Calculated properties

| Compound | Method | Remark | Migration energy of the substitutional silver–gold vacancy complex along [001] [eV] |
|---|---|---|---|
| diffusion of Ag along the fcc Au Σ5 (310)[001] symmetric tilt GB | PBEsol | the same calculation in r2SCAN missed its lab check | 0.70 |